ωB97M-V//r²SCAN+rVV10 gives MoO2Cl2/TiO2-terminated tetragonal SrTiO3(001) (clean) (coverage 0.83 per nm², reacted: split into MoO2 (on O and Ti) and 2 × Cl (on Ti), 2 Mo-Cl bonds opened) (remark: not checked against measurements; the real surface's reconstruction is left out; other products may be lower) a reactive adsorption energy from the gas (negative if exothermic) of -3.44 eV.

transition-state theory on r²SCAN+rVV10 predicts that the reaction AlCH3(g) + H* → AlH(CH3)* (insertion in a surface bond) at a surface N atom on H-covered InN(000-1) surface (H on three top atoms in four, 1.30 nm² cell) (remark: not checked against measurements) has a log10 of the surface reaction rate constant in s⁻¹, starting from the adsorbed state, at 400 °C of -0.4, a log10 of the surface reaction rate constant in s⁻¹, starting from the adsorbed state, at 550 °C of 1.9 and a log10 of the surface reaction rate constant in s⁻¹, starting from the adsorbed state, at 700 °C of 3.5.

LAK on r²SCAN geometries gives an O atom (bonded to 4 Zn; 2.51 Å from the defect) at interstitial H (charge +1; as a hydroxyl; nearest metals In at 2.5 Å, Zn at 2.6 Å, In at 2.6 Å, Zn at 2.7 Å and Zn at 2.8 Å) in amorphous In-Ga-Zn oxide (In:Ga:Zn = 2:1:3) (remark: such values missed their lab check; a learned potential made the glass) a ¹⁷O QCC (C_Q) of -2.20 MHz.

r²SCAN+rVV10//rev-vdW-DF2 predicts that the reaction CoH(PF3)4* → Co(PF3)4* + H* on Si-terminated CoSi2(111) precovered with 4.0 CH3 per nm² (1.49 nm² cell) (remark: the same calculation in rev-vdW-DF2 missed its lab check on clean surfaces' barriers; the saddle has no imaginary mode on a rigid slab) has a barrier height from the adsorbed reactant to the transition state of 0.51 eV, an E_a,app (from the gas-phase reactant) of 0.07 eV and a transition-state energy relative to that on the clean surface, both referenced to the gas phase of -0.29 eV.

r2SCAN meta-GGA predicts that La on Hf's site next to Sn on Hf's site in monoclinic HfO2 in P21/c (in its lowest form at each charge) (remark: the supercell may bias an open shell's anisotropy; not checked against measurements) has a dE_f/dε for biaxial strain in the (001) plane, tension positive, q = 0 of -207 meV/% and a formation energy change per unit tensile strain under [100] uniaxial stress, defect charge 0 of -64 meV/%.

r2SCAN meta-GGA gives an In atom (with a share of the trapped electrons; neighbours O at 2.20, 2.21, 2.23 and 2.34 Å; nearest metal Ga at 2.82 Å; 4.95 Å from the defect) at an O vacancy holding one H (charge -1; as H on metal; the missing O was bonded to 2 In, 1 Ga and 1 Zn; nearest metals Zn at 2.0 Å, In at 2.2 Å, In at 2.3 Å, Ga at 2.5 Å and Ga at 3.3 Å) in amorphous multicomponent oxide with In, Ga and Zn cations in a mole ratio of 4:1:1 (remark: a learned potential made the glass; it may ionize in a larger cell; metals trap two of the electrons, and in HSE06 such forms are almost never as stable as charge +1) a s-electron gain inside the atomic sphere vs. the same atom with no defect of 0.09.

r²SCAN-D4//ωB97X-D3(BJ) gives the homogeneous gas reaction in which SiF2(CH3)2 and Al(CH3)3 swap ligands to yield SiF(CH3)3 and Al(CH3)2F (remark: not checked against measurements) an enthalpy of activation at 298 K (singlet pathway, from separated reactants) of 48.1 kJ mol⁻¹.

HSE06 hybrid DFT gives O vacancy with added S near the amorphous HfO2/amorphous In2O3 interface (0.6 Å into the amorphous In2O3 from interface 1) (remark: one site in one model; the glass itself may hold the carrier; the passivant doesn't stay bonded at the defect; includes a wider rearrangement of the stack; this method missed its lab check) an E_t − E_v (+6/0), a-In2O3 of 1.97 eV.

HSE06 on r²SCAN geometries predicts that an O atom (bonded to 3 In and 1 Ga; 2.42 Å from the defect) at interstitial H (charge -1; as H on metal; nearest metals Ga at 1.6 Å, In at 2.0 Å, Ga at 2.7 Å, In at 2.7 Å and Ga at 3.3 Å) in amorphous In-Ga-O with In:Ga = 1:1 (remark: such values missed their lab check; a learned potential made the glass; usually not the lowest form at this charge) has a ¹⁷O QCC (C_Q) of 1.60 MHz.

ωB97M-V/SMD//B3LYP-D4 predicts that the aqueous cleavage of the B-O bond of B(OH)2-OSi(OH)3 (a cluster model of borosilicate glass) by HF2⁻ (2 further explicit waters, etchant at 1 mol/L, associative path) (remark: this method missed its lab check; the change with temperature is unreliable) has a Gibbs free energy of activation ΔG‡ at 80 °C for the greatest climb from the reactants or any previously reached minimum of 56.4 kJ mol⁻¹ and a log10 of the pseudo-first-order Eyring rate constant per bond in s⁻¹ at 80 °C and 1 mol/L etchant of 4.5.

r²SCAN+rVV10//rev-vdW-DF2 predicts that SiHCl3 adsorbed on Si-terminated MnP-type RhSi(011) (axes b < a < c) precovered with 3.8 CH2CHCH2 per nm² (1.58 nm² cell) (remark: the same calculation in rev-vdW-DF2 missed its lab check on clean surfaces; the layer has a lower arrangement that the search missed) has an adsorption energy ΔE_ads (exothermic negative) of -0.49 eV.

HSE06 hybrid DFT predicts that an iron-on-magnesium substitution (Fe_Mg) in ordered Mg0.5Zn0.5O in #26 (an ordered alloy) (remark: this method missed its lab check on levels) has a ZPL for capture of a valence-band hole (initial charge state 0) of 3.03 eV, a Franck-Condon shift d_FC for capture of a hole by a center of charge 0 of 1.07 eV, a mean phonon energy ħω for hole capture at q = 0 of 68 meV, a HR factor S, lower limit (h⁺ capture, charge state 0) of 15.7, a classical barrier ΔE_b for non-radiative hole capture in the 0 charge state of 0.91 eV and a peak emission energy E_em for hole capture at charge 0 (if radiative) of 1.97 eV.